Q: What does rev-vdW-DF2 give for MeNHNH2 adsorbed on bare Cu(111) (coverage 1.14 per nm², intact)?
A: The shortest N-Cu bond length between adsorbate and surface is 2.17 Å.

Task: estimate the ωB97M-V/SMD//B3LYP-D4 with 12 explicit outer waters plus a DLPNO-CCSD(T) correction found without them result for [Ti(OH)₄(H₂O)₂](aq) + HCO₃⁻(aq) + H⁺(aq) ⇌ [Ti(HCO₃)(OH)₃(H₂O)₂](aq) + H₂O (ligand, in any protonation state: carbonate) (remark: not checked against measurements, and ωB97M-V/SMD's mean absolute error on binding constants is 1.8 log units).
Answer: logarithm of the equilibrium constant (log_10 K) at 25 °C 13.4